Computed values

When a vanadium-for-titanium substitution in rhombohedral BTO is calculated with HSE (remark: this method missed its lab check), the maximum stable charge state, q_max is 1 e. When nickel at an interstitial site (Ni_{i}) in zincblende cadmium sulphide (#216) is calculated with HSE (remark: a lower state may be missing; a further charge may be stable; this method missed its lab check), the maximum stable charge state, q_max is 2 e and the minimum stable charge state is 0.00 e. When a cadmium-for-magnesium substitution (CdMg) in magnesium aluminate spinel is calculated with DD-RSH-CAM, the maximum stable charge state, q_max is 1 e and the minimum stable charge state is -1 e. We ran HSE on a phosphorus-for-oxygen substitution (PO) in cubic scandia (#206) (remark: not checked against measurements) and found that its maximum stable charge state, q_max is 7 e. When a phosphorus-for-sulfur substitution (PS) in orthorhombic antimony sulfide (Wyckoff position 4c, coordinated by 3 Sb at an average distance of 2.72 Å) is calculated with r²SCAN+rVV10 with HSE06 band edges (remark: a further charge may be stable; this method missed its lab check), the maximum stable charge state, q_max is 5 e and the minimum stable charge state is -1 e. When molybdenum at an interstitial site (Mo_{i}) in zincblende cadmium telluride is calculated with HSE (remark: a lower state may be missing; a charge may not be stable; a further charge may be stable; this method missed its lab check), the maximum stable charge state, q_max is 3 e. When a rhodium-for-zinc substitution (RhZn) in MgZn7Se8 (#216) (atomically ordered alloy, substitution at the 4b Wyckoff site, 4 neighbouring Se atoms, average site–Se distance 2.47 Å) is calculated with r²SCAN with HSE06 band edges (remark: a charge may not be stable), the maximum stable charge state, q_max is 2 e. We ran r²SCAN+rVV10 with HSE06 band edges on a gold-for-indium substitution (AuIn) in In3AlAs4 (#215) (ordered alloy) and found that its maximum stable charge state, q_max is 0.00 e. We ran r²SCAN with HSE06 band edges on a carbon-for-oxygen substitution (CO) in tetragonal PTO (Wyckoff position 2c, coordinated by 2 Ti at an average distance of 1.97 Å) and found that its maximum stable charge state, q_max is 6 e. When interstitial Cu in Al2SbAs (P-4m2) (an ordered alloy) is calculated with r²SCAN+rVV10 with HSE06 band edges (remark: a lower state may be missing), the maximum stable charge state, q_max is 1 e and the minimum stable charge state is 0.00 e. We ran HSE on lithium at an interstitial site (Li_{i}) in 2H-molybdenum ditelluride (#194) (remark: a lower state may be missing; this method missed its lab check) and found that its maximum stable charge state, q_max is 1 e and its minimum stable charge state is 0.00 e. When a tantalum-for-silicon substitution (TaSi) in hafnon (hafnium silicate) is calculated with HSE (remark: a further charge may be stable; this method missed its lab check), the maximum stable charge state, q_max is 1 e.